N<sub>4</sub>Ti<sub>3</sub>Y (space group P6<sub>3</sub>/mmc), lattice fixed to that of YHf<sub>3</sub>N<sub>4</sub> by r²SCAN => density of electronic states g(E) within roughly 0.4 eV on either side of the Fermi level 0.466 states/eV per atom, G<sub>VRH</sub> 102.4 GPa, VRH Young's modulus 241.4 GPa, C11 266.1 GPa, C12 68.43 GPa, C13 36.42 GPa